Simulation summary

r²SCAN gives orthorhombic Mg₆Ni₅ (space group #71) a real relative permittivity (n² − k²) at 633 nm of -7.9 and an imaginary permittivity ε″ at 633 nm of 10.
r²SCAN gives rhombohedral Li₃NdSe₃ (space group #148) an energy offset between the first and second valence bands of 0.02 eV.
HSE06 gives monoclinic Cu₂HgGeTe₃S (space group #8) a theoretical band gap of 0.37 eV.
r²SCAN gives tetragonal YGe₂TaO₈ (space group #119) a ⟨q_Bader⟩(Y) of 2.30 e, a ⟨q_Bader⟩(Ge) of 2.46 e, a ⟨q_Bader⟩(Ta) of 3.11 e and a ⟨q_Bader⟩(O) of -1.29 e.
r²SCAN+rVV10 gives monoclinic Ba₆BiAs₂Br₃ (space group #12) an electron occupation of the 4s subshell per arsenic atom of 1.8, a band center ε_4s − E_VBM of occupied As states of -8.83 eV, an electron occupation of the 4p subshell per arsenic atom of 5.0, a band center ε_4p − E_VBM of occupied As states of -0.90 eV, an electron occupation of the 4p subshell per bromine atom of 5.8 and a band center ε_4p − E_VBM of occupied Br states of -4.67 eV.
r²SCAN predicts that orthorhombic La₂Mg₄IrPd (space group #38) has a nearest-neighbour Mg–Ir distance of 2.76 Å, a nearest-neighbour Mg–Pd distance of 2.79 Å, a nearest-neighbour La–Pd distance of 2.97 Å and a nearest-neighbour La–Ir distance of 3.03 Å.
r²SCAN+rVV10 shifted to the HSE06 gap predicts that TaF5 (space group C2/m) has a principal refractive index at 589 nm (28° from a) of 1.56, a refractive index n_b at 589 nm of 1.57 and a n (λ = 589 nm, E at 37° to c) of 1.62.
r²SCAN predicts that hexagonal Ca₃PtAl₃Ge₂ (space group #189) has an electron occupation of the 5d subshell per platinum atom of 9.1, a band center ε_5d − E_F of occupied Pt states of -3.43 eV, an electron occupation of the 3p subshell per aluminum atom of 2.4, a band center ε_3p − E_F of occupied Al states of -2.98 eV, an electron occupation of the 4s subshell per germanium atom of 1.5 and a band center ε_4s − E_F of occupied Ge states of -8.14 eV.